Simulation summary

r2SCAN+rVV10 run on OH-terminated α-cristobalite SiO₂(101) with 4.9 single Si-OH groups per nm², band of the O-H stretch of weakly hydrogen-bonded OH bonded to Si (one mode per cell) at the reacting site before the step O-SiMe3* + InMe3 → O-InMe2* + SiMe4 (earlier: SiMe3(NMe2) binds at O-H and loses NMe2 as HNMe2), 1.6 nm² supercell (remark: not checked against measurements) finished: IR intensity per cell from the dynamic dipole normal to the surface = 1.7 km/mol
DFT (PBEsol) run on Ge(100)-(2×1):H,SH (one of each per dimer, SH at the same end of every dimer in a row), band of the Mo-O stretch of O bonded to Mo (the lower in wavenumber of 2 such; one mode per cell) at the reacting site after the step S-H* + MoO2Cl2 → S-MoO2Cl* + HCl, 1.3 nm² supercell (remark: not checked against measurements; the product may have lower forms; rough, from few k-points) finished: infrared band strength per cell, summed over the two in-plane axes = 180 km/mol
DFT (PBEsol) run on H-terminated Si(110) (apart from the reaction site), band of the Si-Si stretch of SiH2 bonded to two Si (mixed with the Si-Si stretch of SiH3 bonded to Si; one mode per cell) at the reacting site before the step Si2H5* → SiH* + SiH4(g) (at two bonded surface atoms (Si-Si2H5 and Si-H)), 1.3 nm² supercell (remark: not checked against measurements; less sure, as it couples to atoms that were held) finished: IR intensity per cell from the dynamic dipole normal to the surface = 0.0 km/mol
DFT (PBEsol) run on (1̄11) facet of monoclinic HfO₂ hydroxylated to 2.3 terminal and 2.3 bridging OH sites per nm², band of the O-H stretch of hydrogen-bonded OH bonded to two Hf (2 modes per cell) at the reacting site before the step O-H* + Si(nPr)Cl3 → O-Si(nPr)Cl2* + HCl, 1.3 nm² supercell (remark: not checked against measurements) finished: IR intensity per cell from the dynamic dipole normal to the surface = 93 km/mol